Calculated properties

r²SCAN+D3(BJ) predicts that 4H-tin disulfide (at 4 GPa) has a mean atomic volume of 21 Å³/atom.

PBEsol gives tetragonal CuNiSn [P4/nmm] a near-Fermi-level density of states (DOS, window half-width ≈ 0.2 eV) of 0.563 states/eV per atom, a Voigt–Reuss–Hill shear modulus of 40.48 GPa, an E_Hill of 109.7 GPa, an elastic stiffness coefficient c11 of 166.7 GPa, an elastic stiffness coefficient c12 of 96.14 GPa and an elastic stiffness coefficient c13 of 97.08 GPa.

EV93 gives tetragonal NaCaBN2 [I-4m2] (remark: doubtful) a reciprocal of the direction-averaged inverse hole effective mass of 4.472 m_e.

WC gives Hf3ZrN2S2 [P3m1] a near-Fermi-level density of states (DOS, window half-width ≈ 0.2 eV) of 0.398 states/eV per atom.

TM predicts that tetragonal RbKLi2Se2 [P4mm] (remark: doubtful: the cell isn't fully relaxed) has a calculated band gap of 2.6 eV.

r2SCAN gives rhombohedral KHBr2 [R-3m] (-3.6% uniaxial strain along [1-100]) an elastic strain energy of 0.103 meV/atom and a uniaxial stress (+ tensile, − compressive) of -0.010 GPa.

r2SCAN predicts that tetragonal Sr2Ni3P4 [P-4m2] (on the lattice of Ca2Ni3P4) has a mean distance to the closest neighbouring atom of 2.395 Å and a mean Sr-site bond distance (CN = 15) of 3.019 Å.

PBEsol gives orthorhombic SnSi2O6 [Ima2] an ω_max(Γ) of the simulation cell of 1142 cm⁻¹.